Calculated properties

Task: estimate the r²SCAN+D3(BJ) result for ordered Hg₀.₆Zn₀.₄Te [Imm2].
Answer: volume 31.9 Å³ per atom

Task: estimate the HISS result for a neutral missing molybdenum atom (V_Mo) (next to 6 Mo and 2 Ti) in TiMo₃ [Cmmm] (calculated in a cell of 36 atoms).
Answer: average DOS within approximately ±0.4 eV of the Fermi level 0.651 states/eV per atom

Q: What does HLE17 give for BaAgSbSe₃(010) surface [P2₁/m] (film 4.2 angstroms in thickness)?
A: The electron affinity is 3.74 eV.

Q: What does r2SCAN meta-GGA give for ReCoSi [P6̄2m]?
A: The volume is 12.0 Å³ per atom.

Task: estimate the HSE06 hybrid DFT result for DyCuOSe [P4/nmm] (remark: not the ground state; doubtful).
Answer: calculated bandgap 2.52 eV

Task: estimate the HSE03+SOC result for YZrBi(100) surface [I4/mmm] (film 6.4 angstroms in thickness) (remark: doubtful).
Answer: average DOS within approximately ±0.2 eV of the Fermi level 1.177 states/eV per atom

Q: What does OFR2 give for neutral interstitial bismuth (Biᵢ) in La₄BiAsSe₂ [P2/m] (calculated in a cell of 32 atoms)?
A: The average DOS within approximately ±0.4 eV of the Fermi level is 0.468 states/eV per atom.

Task: estimate the DFT (PBEsol) result for MgIn₂Po₄(101) surface [I4̄2m] (film 11.4 angstroms in thickness).
Answer: calculated bandgap 0.60 eV

Q: What does r²SCAN+SOC give for ordered AlP₀.₈Sb₀.₂(010) surface [Cm] (film 7.9 angstroms in thickness) (remark: doubtful: it includes the strain energy of another functional's geometry)?
A: The specific surface energy is 0.87 J/m2.

Task: estimate the WC result for a neutral Al vacancy (site 4 of 4) in Ga3Al4P6As [R3m] (42-atom cell, from the pure elements) (remark: doubtful: it includes the strain energy of another functional's geometry).
Answer: formation energy E_f 5.13 eV

Q: What does DFT (PBEsol) give for AgCd₂AlSe₄(100) surface [I4̄2m] (film 12.0 angstroms in thickness)?
A: The ionization energy is 5.93 eV.

Task: estimate the r²SCAN+rVV10 result for Ti₅NiGa₄(110) surface [P4/mmm] (film 5.9 angstroms in thickness).
Answer: calculated bandgap 0.00 eV

Q: What does HSE06 hybrid DFT give for the (100) surface of LaGa2Al4 [Cmmm] (6.3 Å film) (remark: doubtful)?
A: The average DOS within approximately ±0.2 eV of the Fermi level is 0.423 states/eV per atom.

Q: What does HSE06 hybrid DFT give for neutral interstitial fluorine (Fᵢ) in Cs₂Cu₃HfF₁₂ [R3̄m] (calculated in a cell of 36 atoms) (remark: not the ground state; doubtful: the result may have an error that comes from the set-up or the analysis)?
A: The calculated largest gap near E_F is 2.338 eV.

Task: estimate the HSE06 hybrid DFT result for TiVO₄(001) surface [P2₁/m] (film 17.9 angstroms in thickness).
Answer: calculated bandgap 2.70 eV

Q: What does DFT (PBEsol) give for a (001) film of ZrPdIn2 (about 10 Å thick (on the ordered crystal's own axes), with Al for the outermost In)?
A: The calculated bandgap is 0.00 eV.